DFT results

crystal & space group & case & functional & quadrupole coupling eQVzz/h of ⁶⁹Ga [MHz] & net spin on the atom (in its Voronoi cell) [electrons] \\
\hline
wurtzite GaN & - & Fe-O pair (Fe_Ga–O_N), charge 0, spin 2, about Cs symmetry, nucleus: Ga with 4 N at 1.92 to 1.96 Å, 3.09 Å from the atom with the most spin, mean of 2 alike & PBEsol on HSE06 geometries & -5.48 & 0.011 \\
beta-Ga2O3 & C2/m & Mg-Si pair (Mg_Ga–Si_Ga), charge +1, spin 1/2, on the Ga site with 4 O at a mean 1.84 Å and the Ga site with 6 O at a mean 2.00 Å, about C1 symmetry, nucleus: Ga with 4 O at 1.82 to 1.86 Å, 3.27 Å from the atom with the most spin & r²SCAN on HSE06 geometries & -22.8 & -0.002 \\